With PBE+D3, we obtain for wurtzite aluminium phosphide a static εr of 10.3. In the lab, AlP (zincblende, F-43m) shows a static permittivity of 9.8.